Formula & Symmetry & Case & Theory & Remark & ¹¹⁵In isotropic hyperfine constant [MHz] & b(¹¹⁵In) (A∥ = a + 2b) [MHz] \\
\hline
bixbyite In2O3 & Ia-3 & Se on O's site, charge +1, spin 1/2, about C1 symmetry, nucleus: In with 6 O at 2.11 to 2.27 Å, 4.48 Å from the atom with the most spin & PBEsol on HSE06 geometries & this charge is never the stable one; rough, as it's sensitive to the k-mesh; the isotropic part lacks core polarization & 16.6 & 7.11 \\